Crystal & System & Theory & Remark & Core-level Pd 3d5/2 binding energy (from the Fermi level, calibrated to one measured line) [eV] & Core-level Pd 3d5/2 binding-energy shift (relative to the substrate's own line) [eV] \\
\hline
bare Pd(111) & surface Pd atom (bonded to 9 Pd, and to N of the adsorbate; 0.1 Å above the adsorbate-free surface's top heavy atom) beside intact adsorbed pyridine, coverage 0.95 per nm² & PBEsol ΔSCF on r2SCAN+rVV10 geometries & its lab check passed, but had no case like this & 335.22 & 0.13 \\